First-principles data

According to DFT (r2SCAN), a neutral tantalum vacancy (VTa) in TaMnRuGa in F-43m, #216 (32-atom simulation cell) (remark: doubtful) has an average outward relaxation of the first-neighbor shell around the defect of -0.329 Å and a max. displacement of host atoms of 0.679 Å.

At the DFT (r2SCAN) level, a neutral Ca-on-Y antisite in SrCa2YSe4 in P2/m (32-atom cell) shows an average outward relaxation of the first-neighbor shell around the defect of 0.045 Å and a max. displacement of host atoms of 0.054 Å.

At the DFT (r2SCAN) level, a neutral Cu vacancy (4-fold site) in Cu7BiO12 in Im-3 (40-atom cell) shows an average outward relaxation of the first-neighbor shell around the defect of 0.137 Å and a max. displacement of host atoms of 0.198 Å.

At the DFT (r2SCAN) level, a neutral yttrium vacancy (VY) in Y3PdAuAgIn3 in P3, #143 (27-atom simulation cell) shows an average outward relaxation of the first-neighbor shell around the defect of -0.062 Å and a max. displacement of host atoms of 0.405 Å.

At the DFT (r2SCAN) level, neutral cobalt on the tin site (CoSn) in CoPt6Sn in P4/mmm, #123 (32-atom simulation cell) shows an average outward relaxation of the first-neighbor shell around the defect of -0.043 Å and a max. displacement of host atoms of 0.073 Å.

According to DFT (r2SCAN), neutral selenium on the sulfur site (SeS) in Zn4S2SeTe in Pmm2, #25 (32-atom simulation cell) has an average outward relaxation of the first-neighbor shell around the defect of 0.092 Å and a max. displacement of host atoms of 0.095 Å.

According to DFT (r2SCAN), neutral scandium on the yttrium site (ScY) (site 3 of 3) in Y6ScAlN8 in R-3m, #166 (48-atom simulation cell) has an average outward relaxation of the first-neighbor shell around the defect of -0.111 Å and a max. displacement of host atoms of 0.214 Å.

At the r2SCAN+D3(BJ) level, a neutral gallium vacancy (VGa) in ordered In0.5Ga0.5S in P63mc, #186 (32-atom simulation cell) shows an average outward relaxation of the first-neighbor shell around the defect of -0.528 Å and a max. displacement of host atoms of 1.167 Å.

According to DFT (r2SCAN), neutral iron on the germanium site (FeGe) (site 2 of 3) in MgFe6Ge6 in P6/mmm, #191 (39-atom simulation cell) has an average outward relaxation of the first-neighbor shell around the defect of 0.032 Å and a max. displacement of host atoms of 0.109 Å.

According to DFT (r2SCAN), a neutral magnesium vacancy (VMg) (next to 6 Ag and 8 Mg) in Mg4Ag3 in R-3, #148 (28-atom simulation cell) (remark: doubtful: the result may have an error that comes from the set-up or the analysis) has an average outward relaxation of the first-neighbor shell around the defect of -0.045 Å.

According to DFT (r2SCAN), a neutral bismuth vacancy (VBi) (site 2 of 3) in Cs4TlBi3 in Pmm2, #25 (32-atom simulation cell) has an average outward relaxation of the first-neighbor shell around the defect of -0.289 Å and a max. displacement of host atoms of 0.290 Å.

According to DFT (r2SCAN), a neutral potassium vacancy (VK) in K2CuP in Cmcm, #63 (32-atom simulation cell) has an average outward relaxation of the first-neighbor shell around the defect of -0.066 Å and a max. displacement of host atoms of 0.589 Å.

At the DFT (r2SCAN) level, a neutral silver vacancy (VAg) (next to 3 Ag and 9 Pt) in Pt2Ag in P3, #143 (36-atom simulation cell) shows an average outward relaxation of the first-neighbor shell around the defect of -0.056 Å and a max. displacement of host atoms of 0.068 Å.

According to DFT (r2SCAN), a neutral magnesium vacancy (VMg) in Mg2Au4AgAl in R-3m, #166 (32-atom simulation cell) (remark: doubtful: the result may have an error that comes from the set-up or the analysis) has an average outward relaxation of the first-neighbor shell around the defect of -0.094 Å.

According to DFT (r2SCAN), a neutral calcium vacancy (VCa) (site 2 of 2) in Ca2HfTaN4 in P2/m, #10 (32-atom simulation cell) has an average outward relaxation of the first-neighbor shell around the defect of 0.065 Å and a max. displacement of host atoms of 0.097 Å.

According to DFT (r2SCAN), neutral rhodium on the magnesium site (RhMg) in Mg3RhPd2Ga3 in P-62m, #189 (27-atom simulation cell) has an average outward relaxation of the first-neighbor shell around the defect of -0.093 Å and a max. displacement of host atoms of 0.363 Å.